First-principles data

HSE06 predicts that near-interface oxygen vacancy in a-Al$_2$O$_3$/a-InGaZnO$_4$ (3.2 Å from interface 1 in a-Al$_2$O$_3$, coordinated by 4 Al) (remark: one site in one model; this method missed its lab check) has an isotropic HFCC (27Al) of the atom with the largest spin population, charge state +1 of 182.1 MHz.

HSE06 gives defect complex of an oxygen vacancy and an added hydrogen atom near the a-Al$_2$O$_3$/a-In$_3$GaZn$_2$O$_8$ heterointerface (0.4 Å into the a-Al$_2$O$_3$ from interface 2) (remark: one site in one model; the passivant doesn't stay bonded at the defect; this method missed its lab check) an isotropic HFCC (27Al) of the atom with the largest spin population, charge state +2 of 408.1 MHz.